Simulation summary

Q: What does r2SCAN ΔSCF on r2SCAN+rVV10 geometries give for a Si atom (bonded to 4 Cl, and to O of the surface) of intact adsorbed SiCl4 on hydroxylated (111) surface of MgO with a bridging OH coverage of 13.1 nm⁻² (areal coverage of 1.09 per square nanometer) (remark: its lab check passed, but had no case like this; a bond of the surface opens)?
A: The binding energy Eb of the silicon 2p3/2 level with respect to the vacuum level of the surface without adsorbates (calibrated to one measured line) is 106.33 eV.

Q: What does CCSD(T)//ωB97X-D3(BJ) give for the gas-phase dissociative electron attachment e⁻ + SiF2(NH2)2 → SiF(NH2)2 + F⁻ (remark: not checked against measurements)?
A: The Eth (thermochemical, 0 K) is 3.78 eV.

Q: What does RPBE on rescaled rev-vdW-DF2 geometries give for inward migration of carbon at the Al/Co-terminated (110) surface of CoAl (C areal density 1.5 nm⁻², from the energetically preferred site in the top 2.15 Å to that 2.15–4.3 Å below the surface) (remark: not checked against measurements)?
A: The zero-point-exclusive overall barrier height is 2.16 eV.

Task: estimate the r²SCAN result for the Er_Zn defect in ZnInGaO4 [No. 160].
Answer: nearest-neighbour Er–O distance, charge state +1 2.10 Å and Er off-site displacement, q = +1 0.02 Å

Task: estimate the r2SCAN+rVV10//rev-vdW-DF2 result for AlH(CH3CH(CH3)O) adsorbed on Al-terminated γ-TiAl(110) (remark: the same calculation in rev-vdW-DF2 missed its lab check; the slab's lower magnetic state isn't used).
Answer: E_f (vs. Al(s), CH4(g), H2O(g), H2(g)) 0.06 eV

Q: What does RPBE//r2SCAN+rVV10 give for the reaction Hf-N-H* + Si2Cl6 → Hf-N-Si(SiCl3)Cl2* + HCl (next cycle's ligand exchange; following N-H* + HfCl4 → N-HfCl3* + HCl and then N-HfCl3* + NH3 → N-HfCl2(NH2)* + HCl and then N-HfCl2(NH2)* + NH3 → N-HfCl(NH2)2* + HCl and then N-HfCl(NH2)2* + NH3 → N-Hf(NH2)3* + HCl; the grafted Hf is bonded to one N and two NH2 of the surface; SiCl3 = trichlorosilyl) on β-Si3N4(0001) with 6.0 NH2 and 6.0 NH per nm² (1.50 nm² cell) (remark: not checked against measurements; the by-product is still bonded)?
A: The reaction energy from separated reactants to adsorbed products, before desorption is 0.58 eV and the product desorption energy is -0.35 eV.

Q: What does LAK + Boltzmann transport with a constant mean free path give for Zr5GeSb3 [No. 193] (r2SCAN-optimized geometry) (remark: the same calculation in r2SCAN missed its lab check)?
A: The single-band carrier concentration at 295 K from the absolute value of the mean RH is 0.472 ×10²² cm⁻³ and the μH(295 K) per nm of mean free path is 5.17 cm² V⁻¹ s⁻¹.

When Ca (Im-3m) is measured, a = 4.477 Å (γ cI2).
Task: estimate the r²SCAN result for β-Ca (remark: the lattice has imaginary phonons at 295 K in one or more functionals).
Answer: lattice parameter a 4.424 Å

Task: estimate the rev-vdW-DF2 result for the reaction ScCpCl* → ScCl* + (Cp)* on Al/Sc-terminated Al3Sc(111) (remark: DFT didn't follow the whole path).
Answer: Sc-C bond length in the transition state (breaking bond) 4.20 Å, imaginary frequency of the transition state (magnitude, rigid slab) 67 1/cm, net Bader charge of the adsorbate at the transition state -0.21 e and ZPE correction to Ea,fwd -0.03 eV

Q: What does transition-state theory on rev-vdW-DF2//r2SCAN+rVV10 give for tetrakis(tert-butoxo)hafnium adsorbed on a full inhibitor layer of 3-hexyne (bound by hexyne → C6H9* + ½ H2; 2.7 per nm²) on Cu (111), bare (1.48 nm² supercell) (remark: not checked against measurements; the inhibitors move aside, over an unknown barrier; with estimated vibrations)?
A: The log10 of the molecular desorption rate constant in s⁻¹ at 150 °C is 11.5.

Task: estimate the ωB97X-D3(BJ) result for gaseous SeH(NCO) (name: hydrido(isocyanato)selenium).
Answer: zero-point energy 0.572 eV, lowest harmonic frequency 74 1/cm and highest harmonic frequency 2494 1/cm

Task: estimate the ωB97M-V/SMD//B3LYP-D4 with no outer waters result for [Cu(C5H5N)(H2O)4]2+ (solvent: water) (square pyramidal, doublet, ligand bound by 1 ring N; ligand, in any protonation state: pyridine).
Answer: partial charge on Cu from IAO population analysis 1.44 e, intrinsic atomic orbital charge on the pyridine ligand 0.19 e, mean IAO partial charge on the H₂O ligands 0.09 e, IAO partial charge of the most positively charged hydrogen atom 0.444 e and electron spin population at the copper centre 0.75